crystal, symmetry, method, remark, result
orthorhombic perovskite CrO₃Sc, -, r2SCAN+U, -, electron density of states mass 2.9 m_e; effective density of conduction states at 300 K 1.2e+20 per cm³; distance to the next conduction band of its spin 0.11 eV; hole mass 5.2 m_e; hole density of states mass 8.6 m_e; effective density of valence states at 300 K 6.4e+20 per cm³
VMnFe, P3m1, DFT (r2SCAN), -, bulk modulus 117 GPa
La-Co-Au compound La₈CoAu₂, C2/m, DFT (r2SCAN), -, resistivity times mean free path along worst axis 33.4 ×10⁻¹⁶ Ω m²; spin polarisation of current 14 %
As₂Ba₂Mg₂O, C2/m, DFT (r2SCAN), -, energy above hull 56 meV/atom; cohesive energy 4.00 eV/atom; density 4.79 g/cm³
La₅GdN₆ (lanthanum gadolinium nitride), P1, DFT (r2SCAN), -, "electrons per atom (filled shells, Gd 4f) 7.1; band centre from the valence band top (filled shells, Gd 4f) -3.63 eV; electrons per atom (filled shells, N 2p) 4.0; band centre from the valence band top (filled shells, N 2p) -1.41 eV"
Y-Pd compound Y₂Pd, I4/mmm, DFT (r2SCAN), -, states at the Fermi level per eV per atom of its element (Y 4d) 0.70; states at the Fermi level per eV per atom of its element (Pd 4d) 0.15
Rb3HBrCl, P21/m, r2SCAN+rVV10, -, field gradient Vzz (H) -0.029 ×10²¹ V/m²; field gradient's asymmetry (H) 0.96; quadrupole coupling size (H) 0.0020 MHz; highest NQR line (H) 0.002 MHz; field gradient Vzz (Br) 0.37 ×10²¹ V/m²; field gradient's asymmetry (Br) 0.41
C₁₈H₁₂Br₂O₂, P2₁, hybrid DFT (HSE06), -, calculated band gap 2.57 eV
La5Ru2Sb, I4/mcm, DFT (r2SCAN), -, permittivity at 633 nm (ε1) 2.2; permittivity at 633 nm (ε2) 21
Nd3NbO7, Pnma, hybrid DFT (HSE06), 4f levels left out, calculated least direct gap 4.48 eV
LiCuMnCl4, Imma, r2SCAN+U, -, electron density of states mass 1.1 m_e; effective density of conduction states at 300 K 2.7e+19 per cm³; distance to the next conduction band of its spin 0.30 eV; hole mass 7.6 m_e; hole density of states mass 6.2 m_e; effective density of valence states at 300 K 3.8e+20 per cm³
AlGeS, R-3m, r2SCAN+rVV10, -, field gradient Vzz (Al) -2.72 ×10²¹ V/m²; field gradient's asymmetry (Al) 0.00; quadrupole coupling size (Al) 9.63 MHz; highest NQR line (Al) 2.89 MHz; field gradient Vzz (Ge) -1.93 ×10²¹ V/m²; field gradient's asymmetry (Ge) 0.00
BaCrO₆Se, C2, DFT (r2SCAN), -, field gradient Vzz (Ba) -15.9 ×10²¹ V/m²; field gradient's asymmetry (Ba) 0.13; quadrupole coupling size (Ba) 91.0 MHz; highest NQR line (Ba) 45.6 MHz; field gradient Vzz (Cr) -6.92 ×10²¹ V/m²; field gradient's asymmetry (Cr) 0.07
Ce2Cu5Zn2, R-3m, DFT (r2SCAN), -, "electrons per atom (filled shells, Ce 5d) 2.8; band centre from the Fermi level (filled shells, Ce 5d) -2.21 eV; electrons per atom (filled shells, Ce 4f) 1.1; band centre from the Fermi level (filled shells, Ce 4f) -0.37 eV; electrons per atom (filled shells, Cu 3d) 9.7; band centre from the Fermi level (filled shells, Cu 3d) -3.11 eV"
Ni-Cu-Al compound Ni₂CuAl₄, R3̄m, DFT (r2SCAN), -, shear modulus 66.1 GPa; Young's modulus 171 GPa; Poisson ratio 0.30; density 5.15 g/cm³; hydrostatic bulk modulus 140 GPa; universal anisotropy index 0.99
Y₄MgMn₃O₁₂ (yttrium magnesium manganese oxide), P1̄, r2SCAN+U, -, elastic constant (C45) -2.3 GPa; elastic constant (C46) 0.9 GPa; elastic constant (C56) -0.4 GPa
SrPd2P4, Fddd, DFT (r2SCAN), -, mean Bader charge (Sr) 1.48 e; mean Bader charge (Pd) -0.20 e; mean Bader charge (P) -0.27 e
Cl₂NbS₄Tl₅, Amm2, r2SCAN+rVV10, -, quadrupole coupling size (Cl) 5.55 MHz; highest NQR line (Cl) 2.84 MHz
C9H16B9CoP2, P-1, DFT (r2SCAN), -, r2SCAN gap without the coupling 1.91 eV
GeSrTe₃, P2₁/c, r2SCAN+rVV10, -, mean Bader basin volume (Sr) 21.2 Å³; mean Bader basin volume (Ge) 20.6 Å³; mean Bader basin volume (Te) 46.0 Å³
Cd₃O₂S, Cc, hybrid DFT (HSE06), -, calculated least direct gap 1.14 eV; calculated band gap with spin-orbit coupling 1.14 eV
SrAg₂NpBr₈ (strontium silver neptunium bromide), P1̄, r2SCAN+U, -, nearest neighbours (Ag–Br) 2.62 Å; nearest neighbours (Np–Br) 2.75 Å; nearest neighbours (Sr–Br) 3.01 Å
Mg-Mn-Pd compound Mg₄MnPd₅, P4/mmm, DFT (r2SCAN), "metallic, and in good metals electrons carry most of the heat", bulk over shear modulus 2.18; longitudinal sound speed 4.92 km/s; transverse sound speed 2.63 km/s; mean sound speed 2.93 km/s; Debye temperature 350 K; minimum lattice thermal conductivity 0.91 W/(m K)
Al₂As₂O₉Rb₂, P1̄, DFT (r2SCAN), -, mean Bader basin volume (Rb) 27.8 Å³; mean Bader basin volume (Al) 3.5 Å³; mean Bader basin volume (As) 7.8 Å³; mean Bader basin volume (O) 18.5 Å³